Computed values

Ga$_2$ZnY (Cmcm) / r2SCAN / mean Bader charge (Y) 1.57 e / mean Bader charge (Zn) -0.31 e / mean Bader charge (Ga) -0.63 e